DFT results

LAK on r2SCAN geometries predicts that an O atom (bonded to 1 In, 1 Ga and 1 Zn; 2.83 Å from the defect) at an O vacancy holding one H (charge +1; as H on metal; the missing O was bonded to 2 In and 1 Ga; nearest metals Ga at 1.9 Å, In at 1.9 Å, In at 2.5 Å, Ga at 2.9 Å and Zn at 3.0 Å) in amorphous indium gallium zinc oxide with an atomic ratio of In:Ga:Zn = 2:3:1 (remark: such values missed their lab check; a learned potential made the glass) has a C_Q(¹⁷O) of 5.45 MHz. r2SCAN+rVV10 gives hafnium disulfide [P-3m1] (1T polytype, in shear on (0001) along [1-100], other stresses relaxed) (remark: not checked against measurements; the indices depend on the axes' setting, which may be turned 180° about c from the usual one) an engineering shear strain at peak shear stress of 8.7 %. optB88-vdW//rev-vdW-DF2 predicts that the reaction Al(C2H5)3* → Al(C2H5)2* + C2H5* on Al-terminated γ-TiAl(110) precovered with 17.5 F per nm² (1.37 nm² cell) (remark: the same calculation in rev-vdW-DF2 missed its lab check on clean surfaces' barriers; the surface itself rearranges; the layer has a lower arrangement that the search missed; the barrier may be too high, as the path starts above the reactants' lowest state; the search may have missed a lower arrangement of the layer; may include a further rebuilding of the surface) has an activation energy (E_a) relative to the adsorbed reactant state of 0.85 eV. harmonic transition-state theory on RPBE//rev-vdW-DF2 predicts that the reaction Co(tmeda)Cl2* → Co(tmeda)Cl* + Cl* on Co(0001) (tmeda: tetramethylethylenediamine) (remark: the path may not begin at the reactant's pose; it probably has a faster way to split; no saddle was found on the path; further bonds break past the saddle) has a log10 of the fraction of gas-phase collisions with the surface that lead to reaction at 300 °C of -1.4. rev-vdW-DF2 predicts that AlI3 adsorbed on Al-terminated Al3Ta(110) precovered with 17.9 Ta per nm² (1.4 nm² cell) (remark: an adsorbed state may be short-lived; it may split as it lands) has a minimum bond length from adsorbed-species aluminum to surface tantalum of 2.76 Å, a minimum bond length from adsorbed-species iodine to surface tantalum of 2.88 Å and a maximum Al–I bond distance in the adsorbate of 2.80 Å. HSE06 predicts that O interstitial near the amorphous HfO2/amorphous In2O3 interface (0.3 Å into the amorphous HfO2 from interface 2, bonded to 1 Hf + 2 O at charge +2, bonded to 3 Hf at charge -2) (remark: one site in one model; the glass itself may hold the carrier; this method missed its lab check; includes rebonding) has a mass-weighted atomic displacement on charge capture or emission, ΔQ (+2/0) of 16.6 amu^½ Å. PBEsol predicts that the band of the Si-H stretch of SiH bonded to Ge and two Si (one mode per cell) at the reacting site before the step Br* + H* → HBr(g) (at two bonded surface atoms (Ge-Br and Ge-H)) on H-terminated Si(110) (apart from the reaction site) (1.3 nm² cell) has a ⟨d⟩ of the stretching bonds of 1.506 Å. r2SCAN ΔSCF on r2SCAN+rVV10 geometries gives a C atom (in C2H4O; bonded to 3 H and C) of reacted MeCHO (turned into C3H7O (with CH3 from the slab, on Si)) on amorphous SiO2 with 2.1 OSiMe3 and 2.1 OH per nm² (coverage 0.69 per nm²) (remark: its lab check passed, but had no case like this; one small patch, and a learned potential made the glass; the surface is metastable, as it has a lower form; other products may be lower) an E_B(C 1s) (adsorbate-free surface E_vac = 0, calibrated to one experimental line) of 289.77 eV. HSE06 gives Ba on Zr's site in monoclinic ZrO2 [P21/c] (net spin 0 μB at charge 0 and 1 μB at charge -1) (remark: one charge is never the lowest (negative U); from an extrapolated curve; such values missed their lab check) a reorganization energy in charge state 0, from the optimized geometry of charge state -1 of 2.61 eV, a dimensionless Huang–Rhys coupling constant S for the defect relaxing in charge state 0 from its charge -1 geometry of 45, a reorganization energy in charge state -1, from the optimized geometry of charge state 0 of 3.91 eV and a dimensionless Huang–Rhys coupling constant S for the defect relaxing in charge state -1 from its charge 0 geometry of 110. PBEsol ΔSCF on r2SCAN+rVV10 geometries predicts that an N atom (bonded to N and C) of intact adsorbed benzotriazole on clean anatase TiO2(101) (coverage 0.86 per nm²) (remark: not checked against measurements) has a core-level N 1s binding-energy shift (relative to N bonded to N and C in gaseous benzotriazole) of -0.26 eV. LAK on r2SCAN geometries predicts that a Ga atom (bonded to 4 O; 3.88 Å from the defect) at interstitial H (charge +1; as a hydroxyl; nearest metals Ga at 2.2 Å, Zn at 2.4 Å, Zn at 2.4 Å, Zn at 2.5 Å and In at 2.7 Å) in amorphous InGaZnO4 (cooled at 3 K/ps) (remark: such values missed their lab check; a learned potential made the glass) has a ⁷¹Ga quadrupole coupling C_Q (eQV_zz/h) of 11.6 MHz. r2SCAN on HSE06 geometries predicts that Sr on La's site next to interstitial H in hexagonal La2O3 [P-3m1] (charge -1, spin 1/2, about Cs symmetry, nucleus: O with 3 La at 2.32 to 2.34 Å, 1 H at 2.47 Å and 1 Sr at 2.58 Å, 2.47 Å from the atom with the most spin) (remark: this charge is never the stable one; in a test radical the isotropic part was over 25% off the all-electron value) has an isotropic ¹⁷O hyperfine constant A_iso of -14.6 MHz and an A_dip(¹⁷O) (A∥ = A_iso + 2A_dip) of -10.7 MHz. HSE06 gives Be incorporated on the In sublattice (Be_In) in c-indium oxide (charge 0, spin 1/2, on the In site with 6 O at a mean 2.19 Å, about C1 symmetry, nucleus: In with 6 O at 2.11 to 2.25 Å, 2.25 Å from the atom with the most spin) (remark: a lower, rearranged state exists) a C_Q(¹¹⁵In) of 162 MHz, an asymmetry parameter η of 0.36, a Voronoi atomic spin population ρ of -0.005 electrons, an atomic s spin population ρ_s (PAW sphere) of -0.003 electrons, an integrated p spin density inside the atomic PAW sphere of -0.005 electrons and an integrated d spin density inside the atomic PAW sphere of -0.001 electrons. r2SCAN gives Al on Sc's site next to N on O's site in cubic Sc2O3 [Ia-3] (charge +4, C1 symmetry, local vibrational mode: the 4th highest of 6 found about its light atoms, mainly a stretch of O-Al) (remark: its lab check passed, but had no case like this) a harmonic frequency ω of 805 cm^-1 and a ¹⁸O-labelled mode wavenumber in the harmonic approximation (label replacing one ¹⁶O at 1.74 Å from the Al of the defect) of 779 cm^-1. PBEsol gives the band of the bend of SH bonded to Zn (one mode per cell) at the reacting site before the step S-H* + MoO2Cl2 → S-MoO2Cl* + HCl on zinc-blende ZnS(110), with one H2S for each top Zn, a third of them split into SH and H (1.2 nm² cell) (remark: not checked against measurements) an IR band intensity per simulation cell (electric field along the surface normal) of 2.1 km/mol. HSE06 on r2SCAN geometries gives an extra Pt atom in amorphous HfO2 (charge +1, Fermi level at mid-gap, mean over cells' lowest sites) (remark: not checked against measurements; a learned potential made the glass; the glass settled further in some cells) a formation energy with μ_Pt set to the energy of an isolated Pt atom of -2.27 eV.